First-principles data

At the r²SCAN level, tetragonal Hf5Ga4Pb (P4/m) shows a ΔEf of -0.4 eV atom⁻¹.

At the r²SCAN+U level, double perovskite La2FeCrO6 (P21/c) shows a maximum local magnetic moment of 3.93 μ_B, a saturation magnetization of 0.00 T and a ferromagnetic stabilization energy relative to the lowest competing magnetic order of -110 meV per magnetic atom.

At the r²SCAN level, MgMnGa (P21/m) shows a total magnetic moment per atom of 0.0 Bohr magnetons per atom.

According to PBE, orthorhombic CrPdP (Pnma) has a total magnetic moment per atom of 1.0 Bohr magnetons per atom.